r²SCAN predicts that a (20-23) slab of MgBeBN (P63/mmc) has a γ_surf of 1.88 J/m².

r²SCAN predicts that a (110) slab of Cu4Au2Be2Te3 (P-4m2) (remark: perhaps lowered by a distortion) has a γ_surf of 0.56 J/m².